hybrid DFT (HSE06) predicts that Ca on Al's site next to Ca on Al's site in wurtzite AlN in P63mc (charge -1, spin 1/2, about Cs symmetry, nucleus: Al with 4 N at 1.87 to 1.90 Å, 4.5 Å from the atom with the most spin, mean of 2 alike) (remark: the sign means little, as η is near 1) has a ²⁷Al C<sub>Q</sub> of -2.37 MHz and an EFG asymmetry (V<sub>xx</sub> − V<sub>yy</sub>)/V<sub>zz</sub> of 0.97.
PBEsol on HSE06 geometries gives N on the O site paired with Mg on the Al site in alpha-Al<sub>2</sub>O<sub>3</sub> in R-3c (charge -1, spin 1/2, about C1 symmetry, nucleus: Al with 5 O at 1.88 to 1.97 Å and 1 N at 1.96 Å, 1.96 Å from the atom with the most spin) a ²⁷Al C<sub>Q</sub> of -5.15 MHz and a spin-up minus spin-down electron count in the atom's Voronoi cell of 0.001 electrons.